initial transition state for cleaving the Si-Si bond of Si(SiH3)2(OH)-SiH3 (cluster model of Si) with aqueous OH⁻, 6 further explicit waters, etchant at 1 mol/L, associative path; at this point: Si-O forms and H transfer / B3LYP-D4/C-PCM / Si-Si distance (bond to the leaving group) 2.349 Å / magnitude of the imaginary frequency 826 cm-1 / Si-O distance (forming bond) 2.686 Å / angle between the forming bond and the bond to the leaving group 75 degrees
antipolar orthorhombic (Pbca) Hf0.25Zr0.75O2 with Ba on 6.25% of the cation sites and compensating vacancies on 3.12% of the O sites, stress-free, one quasi-random Zr23Hf7Ba2O62 cell / r2SCAN+rVV10 / effective coordination number of O 3.2 / mean bond length of O 2.137 Å
bare (010)-oriented β-Ga2O3 surface, reacted SiMe3Cl (split into C3H9Si (on O) and Cl (on Ga)), adsorbate coverage of 0.73 per nm² / r2SCAN on r2SCAN+rVV10 geometries (remark: the surface is metastable, as it has a lower form; other products may be lower) / shift of the vacuum level by the adsorbate (relative to the adsorbate-free surface) -0.64 eV
(0001) surface of β-Si3N4 bearing 6.0 NH2 and 6.0 NH per square nanometer, band of the free N-H stretch of hydrogen-bonded NH2 bonded to Hf and Si (one mode per cell) at the reacting site before the step N-HfCl(NH2)2* + NH3 → N-Hf(NH2)3* + HCl (earlier: HfCl4 binds at N-H and loses Cl as HCl, then NH3 replaces the grafted group's Cl with NH2, releasing HCl (twice)), cell area 1.5 nm² / PBEsol (remark: not checked against measurements; rough, from few k-points) / infrared intensity (per cell, summed over both in-plane directions) 27 km/mol